Calculated properties

Nb4N5 (space group I4/m), dilute K solute; DFT-r2SCAN; solution energy of K on the Nb site 2.94 eV; E_sol(K_Nb) at the solubility limit 4.07 eV; misfit volume of substitutional potassium on the niobium sublattice 10.3 Å3; Eb(K_Nb–vacancy) 0.33 eV